Simulation summary

crystal	space group	case	method	remark	frequency of the lowest Γ-point optical mode (negative values denote imaginary frequencies) [cm-1]
monoclinic Ca3Al2As4	C2/c	+2.4% biaxial strain in the (010) plane	DFT-HSE06	-	51.65
orthorhombic CoCu3Al2	Cmmm	-	SevenNet-0 (machine-learned potential)	-	105.4
MnCoTe	F-43m	+3% uniaxial strain along [111], other dimensions held	DFT-r2SCAN	-	170.5
tetragonal LiSr2AgO4	P4/mmm	-	DFT-HSE06	-	95.76
KLa2NbO6	C2/m	-	MACE-MPA-0 (machine-learned potential)	-	86.77
Ca2Y6Ga3Si	I4mm	-	DFT-PBEsol	-	52.81
hexagonal Mn3Pb	P63/mmc	-	DFT-HSE06	doubtful	66.20
trigonal MgYAlSn2	P3m1	-	DFT-HSE06	-	77.60